Q: What does PET-OMat-S (machine-learned potential) give for PtPdNi2Si3Ge (Pm)?
A: The polycrystalline shear modulus in the Voigt-Reuss-Hill approximation is 62.90 GPa, the Hill-averaged Young's modulus is 165.8 GPa, the maximum phonon frequency at Γ (simulation cell) is 387.2 1/cm and the PtPdNi2Si4–PtPdNi2Ge4 mixing energy (Pm endmembers as reference) is 0.197 meV/atom.